First-principles data

Cs2Pb2Cl3Br3 (P-4m2) by rSCAN → hole effective mass mh* harmonically averaged over directions 0.214 m0
ScInGa2O6 (R3), -1.2% strain applied along the [1-100] axis by PBE (remark: doubtful) → hole effective mass mh* harmonically averaged over directions 1.876 m0
LaSb3O8 (Cm), cell parameters taken from LaBi3O8 by TPSS → hole effective mass mh* harmonically averaged over directions 1.390 m0
Sn5CdO6 (Cm) by r2SCAN (remark: doubtful) → hole effective mass mh* harmonically averaged over directions 1.455 m0
MgZn2O3 (Cm), +1.2% biaxial strain in the (100) plane by r2SCAN → hole effective mass mh* harmonically averaged over directions 0.851 m0, E_strain 2.000 meV per atom, half-trace of the in-plane stress tensor (compression negative) 2.318 GPa
Mg3Zn2O5 (C2/m), +3% uniaxial strain along [001], other dimensions held by PBE (remark: doubtful) → hole effective mass mh* harmonically averaged over directions 0.993 m0
CO2 (carbon dioxide) (P6222), at 3 GPa by LDA (remark: doubtful) → hole effective mass mh* harmonically averaged over directions 1.592 m0
MgCdZnO3 (P3m1) by GLLB-SC (remark: doubtful) → hole effective mass mh* harmonically averaged over directions 1.305 m0